First-principles data

| Formula | Symmetry | System | Method | Remark | Maximum magnetic moment per atomic site [Bohr magnetons] |
|---|---|---|---|---|---|
| WC | P-6m2 | free-standing 0.44 nm thick (11-20) film, 3 atomic layers | PBEsol on rescaled r2SCAN geometries | functionals differ widely on its moments | 0.00 |